| compound | space group | method | result |
|---|---|---|---|
| Hf$_5$Ge$_2$Si$_2$ | Cmce | r2SCAN meta-GGA | Hf 5d partial density of states at the Fermi level per eV per Hf atom 0.83; Ge 4s partial density of states at the Fermi level per eV per Ge atom 0.014; Ge 4p partial density of states at the Fermi level per eV per Ge atom 0.20; Si 3p partial density of states at the Fermi level per eV per Si atom 0.10 |
| Ti$_6$MnFe$_5$ | Cmmm | r2SCAN meta-GGA | Ti 3d partial density of states at the Fermi level per eV per Ti atom 0.13; Mn 3d partial density of states at the Fermi level per eV per Mn atom 0.22; Fe 3d partial density of states at the Fermi level per eV per Fe atom 0.14 |
| Sc$_8$OS$_3$ | R$\bar{3}$m | r2SCAN meta-GGA | Sc 3d partial density of states at the Fermi level per eV per Sc atom 0.84; O 2p partial density of states at the Fermi level per eV per O atom 0.055; S 3p partial density of states at the Fermi level per eV per S atom 0.048 |
| G-phase Sc$_6$Ni$_{16}$Ge$_7$ | - | r2SCAN meta-GGA | Sc 3d partial density of states at the Fermi level per eV per Sc atom 0.69; Ni 3d partial density of states at the Fermi level per eV per Ni atom 0.65; Ge 4s partial density of states at the Fermi level per eV per Ge atom 0.043; Ge 4p partial density of states at the Fermi level per eV per Ge atom 0.33 |